Hg$_2$MnHf in #129 was studied in r²SCAN, where its ΔE$_f$ equals 0.0 eV/atom. Na2Ba3HgAs2S2 in P-3m1 was studied in r²SCAN, where its net spin moment equals 0.0 μ_B/atom. Si$_3$P$_2$S$_3$ in #225 (carriers: electrons) was studied in HSE06, where its smallest vertical energy difference, up to 5 eV, between the electron band and the next band near the conduction band edge in HSE06 equals 0.00 eV. Within r2SCAN+rVV10, GeS (germanium monosulfide) in #198 is found to have an incompressibility of 33 GPa. In the lab, GeS (alpha-SnS type, Pnma) shows a bulk modulus of 40.7 GPa. Cu$_2$SiS$_3$ in #36 was studied in r2SCAN+rVV10, where its net spin moment equals 0.0 μ_B/atom. Within TASK, Zr$_3$O$_3$N$_2$ in #63 is found to have a calculated band-gap energy of 3.8 eV. A neutral Y vacancy in Y3Ni2RhSb3 in I-4m2 was studied in r²SCAN, where its ΔM$_{tot}$ per vacancy equals 0.00 μ_B. NiRu15Si16 in Fm-3m was studied in r²SCAN, where its maximum local magnetic moment equals 0.49 μ_B, its saturation magnetisation μ_0M_s equals 0.00 T, its unsigned degree of spin polarisation at E$_F$ equals 0.00 % and its magnetic energy difference ΔE = E$_{other}$ − E$_{FM}$ (lowest-energy other order) equals -20 meV per magnetic atom. Na3ScV2O8 in Pnnm was studied in r²SCAN, where its ΔE$_f$ equals -2.7 eV/atom. Within r²SCAN, the (10-10) surface of La3MnAlS7 in P63 is found to have a γ$_{surf}$ of 0.8 J/m². Within r²SCAN, Zn$_3$TeO$_6$ (zinc orthotellurate) in #148 is found to have a calculated minimum direct band gap of 2.26 eV. Cs2KGaSb2 in Ibam was studied in G0W0 from r2SCAN (with r2SCAN's spin-orbit coupling added), where its calculated lowest direct energy gap at the G0W0 level including spin–orbit interaction equals 1.64 eV and its calculated difference between the direct and fundamental band gaps (G0W0+SOC) equals 0.01 eV. Within r²SCAN, a neutral beryllium vacancy in Be$_2$SbI in #122 is found to have a ΔM$_{tot}$ per vacancy of 0.00 μ_B. Fe2W3O12 in Pbcn was studied in r2SCAN+U, where its calculated minimum direct band gap equals 3.09 eV. Within r²SCAN, AlCuSi$_2$P$_4$ in #82 is found to have a mass density of 3.04 g/cm³, an energy above the convex hull of competing phases of -9 meV atom⁻¹ and an E$_{coh}$ of 4.20 eV/atom. CuAg$_2$AsS$_4$ in #82 was studied in the study of doping limits (r2SCAN, against HSE06's band edges), where its depth of the n-type pinning level below the bottom of the conduction band equals 0.52 eV and its p-type Fermi-level pinning energy above the valence-band maximum equals -0.14 eV.